Calculated properties

| Compound | Space group | Case | Theory | Remark | Result |
|---|---|---|---|---|---|
| Ge | - | C(Ge)–H(i) center, energetically preferred configuration in each charge state | DFT-HSE06 | - | acceptor level (0/-) above E_v 0.48 eV; ∂(ε(0/-1) − E_VBM)/∂P -33 meV/GPa; pressure coefficient of E_C − ε(0/-1) 84 meV/GPa |
| wurtzite AlN | P63mc | interstitial Pd | r2SCAN with HSE06 band edges | a lower state may be missing; less sure for a partly filled d or f shell; a charge may not be stable; an unsure finite-size correction; the host's gap may be too narrow | transition level (4+/3+) above E_v 0.07 eV; transition level (4+/3+) below E_c 5.53 eV |
| c-BN | - | C(N) center | DD-RSH-CAM | a charge may not be stable; a lower state may be missing; this method missed its lab check | donor level (+/0) above E_v 0.25 eV; donor level (+/0) below E_c 6.29 eV; acceptor level (0/-) above E_v 1.49 eV; acceptor level (0/-) below E_c 5.05 eV |
| free-standing 2H-MoTe2 monolayer with Sb at the Mo site | - | - | r2SCAN+rVV10 | such values missed their lab check | double donor level (2+/+) above E_v -0.54 eV; double donor level (2+/+) below E_c 1.71 eV; ε(+2/+1) vs. vacuum -5.61 eV; donor level (+/0) above E_v 0.04 eV; donor level (+/0) below E_c 1.13 eV; ε(+1/0) vs. vacuum -5.03 eV |
| AlAs | - | V(As) center, energetically preferred configuration in each charge state | DD-r2SCAN | not checked against measurements | transition level (3+/+) above E_v 0.37 eV; ∂(ε(+3/+1) − E_VBM)/∂P -92 meV/GPa; pressure coefficient of E_C − ε(+3/+1) 74 meV/GPa |
| anatase (TiO2) | - | Mg(Ti)–N(O) center, energetically preferred configuration in each charge state | DFT-r2SCAN | the pair may not be bound; not checked against measurements | transition level (0/3-) above E_v 1.62 eV; ∂(ε(0/-3) − E_VBM)/∂P -13 meV/GPa; pressure coefficient of E_C − ε(0/-3) 9 meV/GPa |
| InN | - | Co(In) center | DFT-HSE06 | an unsure finite-size correction; less sure for a partly filled d or f shell; a charge may not be stable; this method missed its lab check | donor level (+/0) above E_v 0.08 eV; donor level (+/0) below E_c 0.59 eV |
| ZnInGaO4 | R3m | Sc on Zn's site | r2SCAN with HSE06 band edges + a hydrogenic model with r2SCAN's band mass | less sure for a partly filled d or f shell; the host's gap may be too narrow; this method missed its lab check | donor level (+/0) above E_v 3.00 eV; donor level (+/0) below E_c 0.03 eV |
| Cu2O | Pn-3m, no. 224 | Ru(Cu) center | DFT-HSE06 | spin-orbit coupling matters here, and is left out; less sure for a partly filled d or f shell | donor level (+/0) above E_v 0.65 eV; donor level (+/0) below E_c 1.39 eV; acceptor level (0/-) above E_v 1.69 eV; acceptor level (0/-) below E_c 0.34 eV |
| 4H-SiC | P63mc, no. 186 | Mo(Si) center, energetically preferred configuration in each charge state | DD-r2SCAN | not checked against measurements | donor level (+/0) above E_v 1.25 eV; ∂(ε(+1/0) − E_VBM)/∂P 10 meV/GPa; pressure coefficient of E_C − ε(+1/0) -7 meV/GPa |
| In3AlAs4 | P-43m | interstitial Cl, an ordered alloy | r2SCAN+rVV10 with HSE06 band edges | a lower state may be missing; spin-orbit coupling matters here, and is left out | transition level (+/-) above E_v 0.83 eV; transition level (+/-) below E_c 0.20 eV |
| m-HfO2 | - | C(O) center, Wyckoff position 4e, coordinated by 3 Hf and 1 O at an average distance of 2.19 Å | DD-RSH-CAM | a charge may not be stable | donor level (+/0) above E_v 3.87 eV; donor level (+/0) below E_c 2.91 eV; acceptor level (0/-) above E_v 3.99 eV; acceptor level (0/-) below E_c 2.79 eV |
| Ta3N5 | Cmcm | interstitial Zn | HSE06 + a hydrogenic model with r2SCAN's band mass | a lower state may be missing; this method missed its lab check | double donor level (2+/+) above E_v 2.26 eV; double donor level (2+/+) below E_c 0.01 eV; donor level (+/0) above E_v 2.27 eV; donor level (+/0) below E_c 0.00 eV |
| Si | - | Al(Si)–V(Si) center, total magnetic moment 0 μB for q = +1 and 1 μB for q = 0 | DFT-r2SCAN | this method missed its lab check | donor level (+/0) above E_v 0.02 eV; donor level (+/0) below E_c 0.75 eV |
| C | Fd-3m | interstitial Al | r2SCAN with HSE06 band edges | a lower state may be missing; an unsure finite-size correction; the host's gap may be too narrow | triple donor level (3+/2+) above E_v 0.67 eV; triple donor level (3+/2+) below E_c 4.63 eV; double donor level (2+/+) above E_v 1.62 eV; double donor level (2+/+) below E_c 3.67 eV |
| zinc-blende GaAs | F-43m | interstitial H | DD-RSH-CAM | spin-orbit coupling matters here, and is left out; this method missed its lab check | transition level (+/-) above E_v 0.89 eV; transition level (+/-) below E_c 0.68 eV |
| HfSiO4 | I41/amd | Si on Hf's site, in its lowest form at each charge | DD-r2SCAN | not checked against measurements | acceptor level (0/-) above E_v 6.06 eV; ∂(ε(0/-1) − E_VBM)/∂P 74 meV/GPa; pressure coefficient of E_C − ε(0/-1) -50 meV/GPa |
| C on S's site in free-standing monolayer 2H-WS2 | - | - | rev-vdW-DF2 | such values missed their lab check | acceptor level (0/-) above E_v 1.25 eV; acceptor level (0/-) below E_c 0.62 eV; ε(0/-1) vs. vacuum -4.68 eV |
| monoclinic ZrO2 | - | V(O) center, O site, CN = 4 (Zr), d_avg = 2.21 Å, M = 1 μB (q = +1), 0 μB (q = 0), metastable at q = +1 | DD-r2SCAN | - | donor level (+/0) above E_v 4.10 eV; donor level (+/0) below E_c 1.91 eV |
| Bi atom adsorbed on the surface of a freestanding 1T-ZrS2 monolayer | - | - | dielectric-dependent range-separated hybrid r2SCAN | such values missed their lab check | acceptor level (0/-) above E_v 2.45 eV; acceptor level (0/-) below E_c 0.41 eV; ε(0/-1) vs. vacuum -5.05 eV |
| rhombohedral YOF | R-3m | As on F's site | DFT-HSE06 | a charge may not be stable; the host's gap may be too narrow | double donor level (2+/+) above E_v 3.22 eV; double donor level (2+/+) below E_c 3.41 eV; donor level (+/0) above E_v 3.44 eV; donor level (+/0) below E_c 3.19 eV |
| GaP | - | As(i) center | DD-RSH-CAM | a lower state may be missing; this method missed its lab check | acceptor level (0/-) above E_v 1.37 eV; acceptor level (0/-) below E_c 0.94 eV |
| wurtzite CdS | - | O(i) center | r2SCAN+rVV10 with HSE06 band edges | a lower state may be missing | donor level (+/0) above E_v 0.56 eV; donor level (+/0) below E_c 1.66 eV |
| beta-Si3N4 | P63/m | C on N's site, in its lowest form at each charge | DFT-r2SCAN | not checked against measurements | donor level (+/0) above E_v 0.30 eV; ∂(ε(+1/0) − E_VBM)/∂P 15 meV/GPa; pressure coefficient of E_C − ε(+1/0) -1 meV/GPa |
| ordered Hf0.5Zr0.5O2 | P21, no. 4 | Ti(Hf) center, alloy with an ordered atomic arrangement | DD-RSH-CAM | less sure for a partly filled d or f shell; this method missed its lab check | acceptor level (0/-) above E_v 4.16 eV; acceptor level (0/-) below E_c 2.58 eV; double acceptor level (-/2-) above E_v 5.74 eV; double acceptor level (-/2-) below E_c 1.00 eV |
| Ni on Mo's site in free-standing monolayer 2H-MoS2 | - | - | dielectric-dependent range-separated hybrid r2SCAN | such values missed their lab check | double acceptor level (-/2-) above E_v 2.90 eV; double acceptor level (-/2-) below E_c -0.15 eV; ε(-1/-2) vs. vacuum -3.76 eV |
| an adatom of Cl on free-standing monolayer 1T-SnSe2 | - | - | dielectric-dependent range-separated hybrid r2SCAN | one charge is never the lowest in HSE06 (negative U); such values missed their lab check | donor level (+/0) above E_v 1.41 eV; donor level (+/0) below E_c 0.95 eV; ε(+1/0) vs. vacuum -5.64 eV; acceptor level (0/-) above E_v 1.46 eV; acceptor level (0/-) below E_c 0.90 eV; ε(0/-1) vs. vacuum -5.59 eV |
| O at the S site of monolayer GeS in its puckered, phosphorene-type phase (free-standing) | - | - | dielectric-dependent range-separated hybrid r2SCAN | such values missed their lab check | acceptor level (0/-) above E_v 2.92 eV; acceptor level (0/-) below E_c 0.54 eV; ε(0/-1) vs. vacuum -3.23 eV |
| MgO | - | V(O)–V(O) center, energetically preferred configuration in each charge state | DFT-HSE06 | the pair may not be bound; a doubtful electronic state; not checked against measurements | double donor level (2+/+) above E_v 3.29 eV; ∂(ε(+2/+1) − E_VBM)/∂P -15 meV/GPa; pressure coefficient of E_C − ε(+2/+1) 79 meV/GPa |
| corundum (Al2O3) | - | Br(O) center, total magnetic moment 0 μB for q = +1 and 1 μB for q = 0 | DFT-HSE06 | one charge is never the lowest (negative U) | donor level (+/0) above E_v 8.00 eV; donor level (+/0) below E_c 0.11 eV |
| rhombohedral InSe | - | N(i) center | r2SCAN+rVV10 with HSE06 band edges | a lower state may be missing | acceptor level (0/-) above E_v 0.30 eV; acceptor level (0/-) below E_c 0.86 eV |
| 2H-MoSe2 | P63/mmc | Sb on Mo's site | r2SCAN+rVV10 with HSE06 band edges | this method missed its lab check | acceptor level (0/-) above E_v 0.50 eV; acceptor level (0/-) below E_c 0.89 eV |